Crystal & Symmetry & Theory & Result \\
\hline
BeSnSb2 (beryllium tin antimonide) & I-42d & r2SCAN+rVV10 & calculated direct band gap 0.45 eV; calculated Eg^SOC 0.00 eV \\
SrZn2As2 (strontium zinc arsenide) & P-3m1 & DFT-HSE06 & 300 K lattice thermal conductivity (LTC) along a from the Peierls–Boltzmann equation using HSE06 5.10 W/(m·K); bb component of the lattice thermal conductivity tensor at 300 K (BTE with HSE06 force constants) 5.10 W/(m·K); c-axis κl at T = 300 K obtained by solving the BTE at the HSE06 level 3.32 W/(m·K); thermal-conductivity-weighted median phonon mean free path at 300 K from HSE06 BTE calculations 40.5 nm; mean lattice contribution to the thermal conductivity at 300 K with all elements monoisotopic (Boltzmann equation, HSE06) 4.55 W/(m·K); 4-phonon scattering normalised by total scattering for heat-transporting modes at 300 K (phonon Boltzmann equation, HSE06 hybrid DFT) 6.5 % \\
Cu2MgO4 (copper magnesium oxide) & I41/amd & Boltzmann equation in the hybrid HSE06 & wave-like tunneling fraction of κL at 300 K from the Boltzmann transport equation with HSE06 2.22 %; lattice thermal conductivity anisotropy ratio κ_max/κ_min at 300 K (BTE, HSE06) 7.28; smallest principal value of the HSE06 BTE lattice thermal conductivity tensor at 300 K 6.53 W/(m·K); HSE06 average phonon linewidth-to-frequency ratio at 300 K 0.9 %; directionally averaged HSE06 κL at 300 K 33.85 W/(m·K) \\
elemental manganese & Im-3m & OFR2 & net magnetic moment μ 0.00 μB/atom \\